First-principles data

When the vapor-phase conversion of Rh(C$_{2}$H$_{5}$)$_{2}$Cl and Zn(C$_{2}$H$_{5}$)$_{2}$ into Rh(C$_{2}$H$_{5}$)$_{3}$ and Zn(C$_{2}$H$_{5}$)Cl by exchange of ligands is calculated with ωB97X-D3(BJ), the Rh-C distance (new bond in the first product) is 1.97 Å, the Rh-C Mayer bond order (new bond in the first product) is 1.03, the Hirshfeld charge on the Rh in the first product is 0.34 e, the Zn-Cl distance (new bond in the second product) is 2.11 Å, the Zn-Cl Mayer bond order (new bond in the second product) is 1.02 and the Hirshfeld charge on the Zn in the second product is 0.50 e. When the transition state of the gas-phase protolysis Rh(CH2CHCHCH2)Cp + CH3OH → Rh(CH2CHCHCH2)(CH3O) + CpH (singlet path) is calculated with ωB97X-D3(BJ), the Rh-C distance (breaking bond) is 2.34 Å, the Rh-C Mayer bond order (breaking bond) is 0.82, the H-O distance (breaking bond) is 1.28 Å, the H-O Mayer bond order (breaking bond) is 0.34, the Rh-O distance (forming bond) is 2.02 Å and the Rh-O Mayer bond order (forming bond) is 0.39.